Simulation summary

* AlBP2 (space group P3m1), -1% uniaxial strain along [11-20]: mBJ calculated band gap 1.09 eV